Calculated properties

| Crystal | Case | Theory | Remark | Activation energy E_a (reference: reactants adsorbed separately) [eV] |
|---|---|---|---|---|
| reaction Ir(EtCp)(chd)* + O* → Ir(EtCp)* + cyclo[CH(O)CHCH2CH2CHCH]* on Ir(100) | chd: 1,3-cyclohexadiene | RPBE//rev-vdW-DF2 | an adsorbed state has a lower form, perhaps behind a barrier; the path may rise further; only an estimate, as no saddle converged | 2.06 |
| the reaction Al(N(CH3)2)2* + ZrCpCl3* → Al(N(CH3)2)2Cl* + ZrCpCl2* on Al-terminated D023-ZrAl3(110) | - | optB88-vdW//rev-vdW-DF2 | the same calculation in rev-vdW-DF2 missed its lab check | 0.31 |
| reaction Mo(CH2CHCH2)Cp(CO)2* + O* → Mo(CH2CHCH)Cp(CO)2* + OH* on Mo(110) precovered with 9.1 O per nm² | lateral cell area: 1.75 nm² | RPBE//rev-vdW-DF2 | the layer rearranges into a higher form than its reference, and a lower one may exist | 1.85 |
| the reaction TaCp2(NH)* + H* → TaCp(NH)* + CpH* on N-terminated ε-TaN(10-11) | - | RPBE//rev-vdW-DF2 | the barrier may be far too high, as the path may not begin at the reactant's lowest pose; the path's real top is probably higher; only an estimate, as no saddle converged | 1.51 |
| reaction of adsorbed NH with adsorbed O to give adsorbed OH and adsorbed N on the Al-terminated (100) surface of NiAl | - | rev-vdW-DF2 | this method missed its lab check | 1.16 |
| reaction Pt(MeCp)(CH3)3* + O* → Pt(CH3)3* + cyclo[C(CH3)(O)CHCHCHCH]* on Pt(111) | - | optB88-vdW//rev-vdW-DF2 | the same calculation in rev-vdW-DF2 missed its lab check; only an estimate, as no saddle converged | 0.72 |
| the reaction Ru(CH2CHCHCH2)(CO)3* + O* → Ru(CH2CHCHCH2)(CO)2* + CO2* on Ru(0001) precovered with 10.1 O per nm² | 1.59 nm² cell | optB88-vdW//rev-vdW-DF2 | the same calculation in rev-vdW-DF2 missed its lab check on clean surfaces' barriers; a ligand is bound by another atom than usual; the barrier may be too high, as the path starts above the reactants' lowest state; the barrier may be too low, as DFT didn't follow the whole path; a lower path may have been missed | 1.67 |
| reaction of adsorbed Rh(CH₂CHCH₂)(CO)₂ with adsorbed O to give adsorbed Rh(CH₂CHCH₂)(CO) and adsorbed CO₂ on Rh(211) pre-covered with 7.5 O atoms per nm² | lateral cell area: 1.07 nm² | optB88-vdW//rev-vdW-DF2 | the same calculation in rev-vdW-DF2 missed its lab check on clean surfaces' barriers; the layer rearranges into a higher form than its reference, and a lower one may exist; the barrier may be too low, as DFT didn't follow the whole path; DFT didn't follow the whole path | 1.34 |
| the reaction SiH4* + Cl* → SiH3* + HCl* on Ru/Si-terminated CsCl-type RuSi(110) precovered with 7.2 Cl per nm² | 0.97 nm² cell | optB88-vdW//rev-vdW-DF2 | the same calculation in rev-vdW-DF2 missed its lab check on clean surfaces' barriers; the surface itself rearranges; the layer rearranges into a higher form than its reference, and a lower one may exist | 0.89 |
| reaction Mo(N(CH3)2)4(NH)* + H* → Mo(N(CH3)2)3(NH)* + HN(CH3)2* on Mo/N-terminated β-Mo2N(001) | - | r2SCAN+rVV10//rev-vdW-DF2 | the same calculation in rev-vdW-DF2 missed its lab check | 1.36 |
| reaction Zr(CH3O)* + H* → Zr* + CH3OH* on Si-terminated ZrSi2(021) (axes c < a < b) | - | rev-vdW-DF2 | this method missed its lab check; the path's real top is probably higher; only an estimate, as no saddle converged | 2.31 |
| NH₂(a) + O(a) → NH(a) + OH(a) step on the Si termination of HfSi(210) (axis lengths b < c < a) | - | rev-vdW-DF2 | this method missed its lab check | 1.30 |